Computed values

Task: estimate the DD-r2SCANH result for Li₄Ca₃Si₂N₆ (C2/c).
Answer: theoretical band gap 4.76 eV

Q: What does r²SCAN give for the (010) surface of PbCe2ThGe4O16 (P1)?
A: The adsorption energy of H on an anion is -2.07 eV.

Q: What does r²SCAN give for the (100) surface of BaMgSe2 (Pnma)?
A: The surface energy is 0.50 J/m².

Task: estimate the HSE result for Ba₂CaSnTe₄ (Pmc2₁).
Answer: formation energy -1.51 eV per atom

Task: estimate the LDA against the same mixture relaxed again result for Ti2BO (Cmcm) (compare: mixture).
Answer: energy in LDA above the mixture of its competing phases 44 meV per atom

Task: estimate the r²SCAN result for interstitial He in Ti8MoC6Sb2 (Cm).
Answer: binding energy of one added He atom -1.27 eV, volume that one added He atom takes up 4.1 Å³ and change of the cell's net moment with one He atom added -1.99 μB

Task: estimate the GGA-PBEsol result for TaC (P6₃/mmc).
Answer: bulk modulus 315 GPa
As measured, TaC (Fm-3m) has a bulk modulus of 330 GPa.

Task: estimate the HSE result for Mg₇Be₁₅In₂Te₂₄ (P1) (carriers: both).
Answer: electron mass in HSE06 without spin-orbit coupling, in the lightest direction 0.60 mₑ, electron mass in HSE06 without spin-orbit coupling, in the heaviest direction 2.74 mₑ, assured density-of-states mass of the electrons in HSE06 without spin-orbit coupling 0.73 mₑ, complexity factor of the electrons in HSE06 without spin-orbit coupling 1.4, assured complexity factor of the electrons in HSE06 without spin-orbit coupling 1.0 and least vertical distance from the electrons' band to the next, near its edge, in HSE06 without spin-orbit coupling 0.19 eV

Q: What does r2SCAN+rVV10 give for the (01-13) surface of BaPb2TeSe2 (P-3m1)?
A: The surface energy is 0.41 J/m².

Q: What does GGA-PBEsol give for Mg₄Cr₃TiN₈ (R3̄m)?
A: The volume is 9.1 Å³ per atom.

Task: estimate the HSE result for ordered In₀.₈Ga₀.₂As (C2).
Answer: magnetic moment 0.00 μB per atom

Q: What does r2SCAN+rVV10 give for ordered Ga₀.₅Al₀.₅Sb (I4̄2d)?
A: The magnetic moment is 0.00 μB per atom.

Task: estimate the r²SCAN result for RhAs₂ (100) (P2₁/c).
Answer: ionization energy 5.24 eV

Q: What does r²SCAN give for Mg₃₂TeSe₂₅S₆ (P6̄m2)?
A: The magnetic moment is 0.00 μB per atom.

Task: estimate the r²SCAN result for CaMgO₂ (R3̄m).
Answer: magnetic moment 0.00 μB per atom

Task: estimate the r²SCAN result for the (110) surface of TaNbO5 (I41md).
Answer: surface energy 1.22 J/m²

Task: estimate the r²SCAN result for a neutral Ag vacancy defect in Na₂Tl₅Ag₃Mg₂Hg₂S₁₄ (P2₁) (in the silver-rich limit).
Answer: formation energy 1.50 eV

Q: What does r2SCAN+rVV10 give for In₃Te₂ (P3̄m1)?
A: The density is 6.31 g/cm³, the energy above competing phases is 129 meV/atom, the cohesive energy is 2.81 eV/atom and the states at Fermi level is 0.43 per eV per atom.

Q: What does r²SCAN give for ScNiPd₄Pt₈ (121̄) (P1̄)?
A: The adsorption energy of whole H2O in r2SCAN is -1.05 eV.

Q: What does r2SCAN+U give for GeV2MoO10 (P21)?
A: The swelling on filling with Li is -1.6 %, the mean voltage on filling with Li is 2.80 V, the energy above rivals once filled with Li is 73 meV per atom, the Li atoms taken up per formula unit is 1 and the mean binding energy of Li in the voids is 2.80 eV.

Task: estimate the r2SCAN+rVV10 result for K₈PdI₆ (100) (Fm3̄m).
Answer: surface energy 0.16 J/m²

Task: estimate the r2SCAN+rVV10 result for Bi2Te3 (Fddd).
Answer: density 7.32 g/cm³, energy above competing phases 31 meV/atom and cohesive energy 2.76 eV/atom
In the lab, Bi2Te3 (R-3m) shows a cohesive energy of 2.34 eV per atom (heats of formation). In the lab, Bi2Te3 (rhombohedral, R-3m) shows a density of 7.7 g/cm³ (293 K).

Q: What does evGW0 from r2SCAN give for SnCl₄ (P2₁/c)?
A: The least direct gap by evGW0 is 6.72 eV.

Q: What does r²SCAN give for K₆Cu₃MnTa₂Se₄S₈ (Fddd)?
A: The density is 3.66 g/cm³, the energy above competing phases is 20 meV/atom and the cohesive energy is 4.02 eV/atom.

Q: What does HSE give for Be2B2O5 (P21)?
A: The formation energy is -2.65 eV per atom.

Q: What does r²SCAN give for Nb₃Pd (Pm3̄n)?
A: The theoretical band gap is 0.00 eV.

Task: estimate the r²SCAN result for Pb2BeSi2O7 (C2/c).
Answer: electronic permittivity by r2SCAN 3.85

Q: What does r2SCAN+rVV10 give for ZnSnSbP (Cc)?
A: The bulk modulus is 61 GPa.

Task: estimate the the study of adsorption in HSE06 (starting from r2SCAN+rVV10's structures) result for the (01-12) surface of Mg4HfTi3N8 (R-3m) (slab: large) (remark: on one of two sides that nearly tie).
Answer: adsorption energy of CO by HSE06 -0.59 eV

Q: What does r2SCAN+rVV10 give for CsTi₂ZnBi₅ (Cmmm) (remark: the magnetic order is undecided)?
A: The magnetic moment is 0.00 μB per atom.

Task: estimate the r²SCAN result for Ba₂Y₂Sc₆In₂Al₂O₃ (I4/mmm).
Answer: magnetic moment 0.00 μB per atom

Q: What does r²SCAN give for Ti₃Pt₂C₂ (P3̄m1)?
A: The volume is 12.6 Å³ per atom.